DFT results

r²SCAN+U gives triclinic Cu2NiMn3P6O24 (space group P1) a nearest-neighbour P–O distance of 1.48 Å, a nearest-neighbour Mn–O distance of 1.82 Å, a nearest-neighbour Ni–O distance of 1.96 Å and a nearest-neighbour Cu–O distance of 1.98 Å.

r2SCAN predicts that ScPd7Sb2 (space group I4/mmm) has a nearest-neighbour Pd–Sb distance of 2.66 Å, a distance between nearest palladium atoms of 2.81 Å and a nearest-neighbour Sc–Pd distance of 2.81 Å.

r²SCAN+rVV10 gives monoclinic NH4CaBr3 (space group P21) a nearest-neighbour N–H distance of 1.02 Å, a nearest-neighbour H–Br distance of 2.42 Å and a nearest-neighbour Ca–Br distance of 2.85 Å.

r2SCAN predicts that Au5Sb (space group C2/m) has a distance between nearest gold atoms of 2.89 Å and a nearest-neighbour Au–Sb distance of 2.95 Å.